1. B2 AuZn in Pm-3m: r2SCAN free-carrier plasma frequency 9.7 eV, root-mean-square Fermi velocity 1.57 ×10⁶ m/s, N(EF) for both spins 0.23 per eV per atom, electron–phonon coupling constant λ 0.74, electron-phonon coupling parameter for transport 0.92, phonon energy at 50% of the integrated transport EPC strength λtr 4.1 meV
2. V₂C in P3̄m1: r2SCAN free-carrier plasma frequency 2.7 eV, root-mean-square Fermi velocity 0.31 ×10⁶ m/s, N(EF) for both spins 0.32 per eV per atom, electron–phonon coupling constant λ 0.18, electron-phonon coupling parameter for transport 0.18, phonon energy at 50% of the integrated transport EPC strength λtr 32 meV
3. Nb₅Sb₄ in I4/m: PBEsol + SOC free-carrier plasma frequency 2.7 eV, root-mean-square Fermi velocity 0.33 ×10⁶ m/s, Allen–Dynes logarithmically averaged phonon energy 17 meV, ħω̄_2 20 meV, EPC constant λ × second moment of the phonon energy ⟨ω²⟩ 120 meV², phonon energy at which the cumulative electron-phonon coupling λ(ω) reaches half its total 17 meV
4. Cu₃Ag in P4/nmm: r2SCAN free-carrier plasma frequency 8.6 eV, root-mean-square Fermi velocity 1.15 ×10⁶ m/s, N(EF) for both spins 0.28 per eV per atom, electron–phonon coupling constant λ 0.16, electron-phonon coupling parameter for transport 0.16, phonon energy at 50% of the integrated transport EPC strength λtr 14 meV